DFT results

A neutral oxygen vacancy defect (v_O) (site 1 of 2) in LaAlO3 (lanthanum aluminate) (Imma) (pure-element reservoirs, 40-atom supercell) was studied in SevenNet-0 (machine-learned potential), where its defect formation enthalpy ΔHf equals 7.12 eV.